Calculated properties

When the reaction O-H* + SiH(NMe2)3 → O-Si(NMe2)3* + H2 (first ligand exchange) on a-SiO2 slab with a surface OH concentration of 4.1 per nm² (cell area 1.45 nm²) is calculated with r²SCAN+rVV10 (remark: one patch of a glass that a learned potential made), the length of the new silicon–oxygen bond in the reaction product is 1.68 Å.
We ran PBEsol + transition-state theory with r²SCAN vibrations on Rh2Si (space group #62) (stoichiometric composition) (remark: the same calculation in r2SCAN missed its lab check on diffusion in compounds; a lower path may exist) and found that its local Arrhenius slope at 300 °C, as an activation energy, of the net-transport (not tracer) diffusivity of Rh in the a direction is 3.23 eV, its log₁₀(Da / cm² s⁻¹) for net Rh transport at 100 °C (non-tracer) is -44.2, its log₁₀(Da / cm² s⁻¹) for net Rh transport at 300 °C (non-tracer) is -29.0 and its log₁₀(Da / cm² s⁻¹) for net Rh transport at 400 °C (non-tracer) is -24.8.